Computed values

| Crystal | Theory | Remark | Minimum energy thermochemically required for the reaction at 0 K [eV] |
|---|---|---|---|
| gas-phase DEA reaction NiFCl + e⁻ → NiCl⁻ + F | r²SCAN-D4//ωB97X-D3(BJ) | not checked against measurements; a ground state's spin is unsure | 3.47 |